Formula  Space group  Method  Remark  Heat of formation [eV/atom]  experimental value
BrCsF6  R-3m, rhombohedral  PET-MAD-S 1.6 (machine-learned potential)  -  -1.64  -
BrCa4HP2  R-3m, rhombohedral  GGA-PBEsol  -  -1.24  -
O7PdY4  C2/m, monoclinic  SevenNet-0 (machine-learned potential)  -  -2.99  -
CuSe4W  P2/c, monoclinic  r²SCAN  -  -0.15  -
CoMoRu  P63/mmc, hexagonal  r2SCAN-L  -  0.03  -
Ge3Si2C3  P-6m2  r2SCAN+rVV10  -  1.19  -
Au4GaY  Cmmm, orthorhombic  PET-OMat-S (machine-learned potential)  -  -0.48  -
Hg4Sn4PNAs6  P1  BEEF-vdW  doubtful: it includes the strain energy of another functional's geometry  0.20  -
CW  I41/amd, tetragonal  r²SCAN  -  0.36  CW (P-6m2): formation enthalpy -38 kJ/mol (298 K)
Ag2LiSbSe4  I-4, tetragonal  SOGGA  -  -0.25  -
Ga2In2As3Sb  P3m1  HSE  -  -0.32  -
Sr2Ni3Ag4  Fmmm  r²SCAN  doubtful: it includes the strain energy of another functional's geometry  -0.02  -
CsH3Zn  Pm-3m, cubic  LAK  -  -0.03  -
MgS8Zn7  I-42m, tetragonal  DFT-LDA  doubtful: it includes the strain energy of another functional's geometry  -0.94  -
Ag2Ta3  I4/mmm, tetragonal  r²SCAN  -  0.15  -
MgPb2Te4Zn  Pmm2, orthorhombic  vdW-DF3-opt2  -  -0.32  -
AlCo2Cu4  P1  GGA-PBEsol  -  -0.03  -
Ga6N2P3Sb  Pm, monoclinic  DFT-LDA  doubtful: it includes the strain energy of another functional's geometry  -0.22  -
CrHfN4Zr2  C2, monoclinic  MACE-MPA-0 (machine-learned potential)  -  -1.41  -
Pt2Ag  Cmcm  r²SCAN  -  0.02  -
BeHgPbSe4  I-4  PET-OMAD-S (machine-learned potential)  -  -0.29  -
Bi4La5Sb  I4/m, tetragonal  GGA-PBEsol  -  -1.10  -
In2NiSn  P3m1, trigonal  PET-OMat-S (machine-learned potential)  -  0.01  -
Sn5S2Se3  I4/mmm  GGA-PBEsol  -  -0.44  -